DFT results

Sr₂Pd₆Sn in C2/m by r2SCAN → volume 20.1 Å³/atom